First-principles data

Crystal & Case & Functional & Remark & Core-level Si 2p binding-energy shift (relative to the mean line inside the Si) [eV] & Initial-state part of the Si 2p shift (relative to the mean line inside the Si) [eV] & Final-state (screening) part of the Si 2p shift (relative to the mean line inside the Si) [eV] \\
\hline
nitrided SiO2 film on the Si(001) substrate & Si atom (bonded to 2 O at 1.61 to 1.66 Å, 1 N at 1.74 Å and 1 Si at 2.36 Å; 1.1 Å into the amorphous SiO2 from the interface) in a stack & PBEsol ΔSCF on HSE06 geometries & atoms' shifts narrowly missed their lab check; one small model of the interface; the frozen core made Si's shifts 12% too large in test molecules; includes this model's interface dipole & 2.28 & 1.11 & 1.17 \\